Crystal; Symmetry; Case; Method; Remark; Result
the gas-phase dissociative ionization e⁻ + AlMe2(tBu) → AlMe2⁺ + tBu + 2 e⁻; -; -; PBE0-D3(BJ)//ωB97X-D3(BJ); not checked against measurements; thermodynamic energy threshold E_thr at 0 K 8.92 eV
vanadium disilicide (VSi2); P6222, No. 180; silicon-on-vanadium-site plus vanadium monovacancy pair; PBEsol; "the same calculation in r2SCAN missed its lab check on diffusion in compounds; a lower path may exist"; "migration barrier in the basal plane 4.66 eV; sum of defect formation energy and basal-plane migration barrier, stoichiometric crystal at 300 °C 9.70 eV; migration energy along the c axis 4.58 eV; activation enthalpy for diffusion parallel to c, ΔHf + ΔHm, at stoichiometry and 300 °C 9.61 eV"
amorphous InGaZnO4 of low density (5.24 g/cm³); -; "O atom (bonded to 1 In and 2 Ga; 3.58 Å from the defect) at interstitial H (charge +1; as a hydroxyl; nearest metals In at 2.6 Å, Zn at 2.6 Å, Ga at 2.7 Å, In at 2.8 Å and Zn at 2.8 Å)"; LAK on r²SCAN geometries; "such values missed their lab check; a learned potential made the glass"; ¹⁷O QCC (C_Q) 4.11 MHz
alpha-gallium(III) nitride; -; complex formed by a phosphorus substitutional on nitrogen and a hydrogen interstitial defect, charge 0, spin 1/2, about Cs symmetry, nucleus: P with 1 H at 1.69 Å and 4 Ga at 2.22 to 2.27 Å, part of the defect, 1.69 Å from the atom with the most spin; DD-PBE0 on HSE06 geometries; "this charge is never the stable one; the isotropic part lacks core polarization"; "isotropic hfcc a(³¹P) 290 MHz; ³¹P anisotropic hyperfine coupling constant b (A∥ = a + 2b) 29.7 MHz"